crystal; case; functional; remark; E(pre-reaction complex) − E(empty glass) − E(free molecule) [eV]
amorphous SiCN:H dielectric whose H atomic fraction is 39% (represented by Si36N22C28H54); reaction Si-CH3 + HCl → Si-Cl + CH4 of one molecule with one Si-CH3 bond, one representative reaction site, r(Si–C) = 1.87 Å, first shell of attacked Si: 1 H + 3 C, of leaving C: 3 H + 1 Si, at 105°, 113° and 114° from the C–Si bond; r2SCAN+rVV10; "not checked against measurements; the glass is a bond-switching model"; -0.61